DFT results

We ran r²SCAN on SrCeO3 (P3m1) (remark: without LO-TO splitting) and found that its top zone-centre optical mode is 518 1/cm.